Computed values

Task: estimate the DFT (r2SCAN) result for a periodically ordered alloy containing 1 O_Ge per 16 Ge lattice sites in Ge (Fd-3m) (charge-neutral Ge15O supercell, space group Imm2, sheared along [11-2] on the (111) plane, all other stresses zero) (remark: the cell distorts with no load, and only one orientation of that was followed).
Answer: length of the most stretched Ge–Ge bond at 0% shear strain 2.599 Å, length of the most stretched Ge–Ge bond at 1.4% shear strain 2.607 Å, length of the most stretched Ge–Ge bond at 3.5% shear strain 2.618 Å, length of the most stretched Ge–Ge bond at 7% shear strain 2.637 Å, length of the most stretched Ge–Ge bond at 10.5% shear strain 2.656 Å and length of the most stretched Ge–Ge bond at 14% shear strain 2.676 Å